Simulation summary

According to r2SCAN, rhombohedral TiMn2C2 [R-3m, rhombohedral] has a net magnetization of 0.9 μB/atom. At the r2SCAN level, rhombohedral SrZnSn5 [R3m, rhombohedral] shows a formation enthalpy of -0.2 eV per atom. According to r2SCAN, triclinic Li4NbO5 [P-1, triclinic] (remark: the magnetic order is undecided) has a largest atomic magnetic moment of 0.53 Bohr magnetons, a magnetization of 0.13 T and an E(lowest non-FM order) − E(FM) of 0.0 meV per magnetic atom. According to r2SCAN, orthorhombic SrSnC [Cmce, orthorhombic] has a crystallographic density Dx of 4.68 g/cm3, an energy above the convex hull of competing phases of 61 meV atom⁻¹, a cohesive energy (E_coh) of 4.69 eV per atom and a total DOS at the Fermi energy of 0.32 per eV per atom. According to r2SCAN, orthorhombic LaNi [Cmcm, orthorhombic] has a formation enthalpy of -0.3 eV per atom. Measurements on it find a formation enthalpy of -49.6 kJ/mol (298 K, high temperature calorimetry). At the r2SCAN level, Sr4CaSi2 [C2/m] shows a formation enthalpy of -0.4 eV per atom. According to r2SCAN, TiW7 [Im-3m] has a bulk modulus B of 294 GPa. According to r2SCAN+rVV10, Mo2Te3 [P-1] has a crystallographic density Dx of 7.25 g/cm3, an energy above the convex hull of competing phases of 35 meV atom⁻¹, a cohesive energy (E_coh) of 4.16 eV per atom and a total DOS at the Fermi energy of 0.40 per eV per atom. According to r2SCAN+U, monoclinic SrCoAs2O7 [P2_1/c, monoclinic] has a crystallographic density Dx of 4.46 g/cm3 and an energy above the convex hull of competing phases of -4 meV atom⁻¹. At the r2SCAN level, monoclinic Na4WO5 [C2/m, monoclinic] shows a shear modulus of elasticity of 46 GPa and an E of 114 GPa. At the r2SCAN level, a tetragonal RuCuZn2(001) slab [I4/mmm, tetragonal] shows a vacuum work function of 4.5 eV. According to r2SCAN, orthorhombic MgB2C6 [F222, orthorhombic] has a crystallographic density Dx of 2.22 g/cm3, an energy above the convex hull of competing phases of 70 meV atom⁻¹, a cohesive energy (E_coh) of 6.70 eV per atom and a total DOS at the Fermi energy of 0.02 per eV per atom. At the r2SCAN level, Li5BeMn2N3S [Pc] shows a largest atomic magnetic moment of 3.49 Bohr magnetons and a magnetization of 0.00 T. At the r2SCAN level, monoclinic CuMgO2 [C2/m, monoclinic] (remark: with a gain too small to trust) shows a twist rate of the spin spiral of 260 ° per nm, a spin-spiral period length 2π/q of 14 angstrom and a deviation from collinearity of the nearest mutually rotated spins in the spin spiral of 70 deg. At the r2SCAN level, tetragonal CrPt2 [I4/mmm, tetragonal] shows an atomic volume of 15 Å^3/atom. At the r2SCAN level, AgInS2 [P21/m] shows a bulk modulus B of 38 GPa. In the lab, AgInS2 (chalcopyrite, I-42d) shows a bulk modulus of 54.1 GPa.